DFT results

compound	space group	case	theory	remark	isotropic ¹⁷O hyperfine constant A_iso [MHz]	anisotropic ¹⁷O hyperfine coupling constant b (A∥ = a + 2b) [MHz]
α-quartz SiO2	P3221	Sn-B pair (Sn_Si–B_Si), charge 0, spin 1/2, about C1 symmetry, nucleus: O with 1 B at 1.49 Å and 1 Si at 1.65 Å, 2.1 Å from the atom with the most spin	r2SCAN on HSE06 geometries	in a test radical the isotropic part was over 25% off the all-electron value	-59.9	-70.6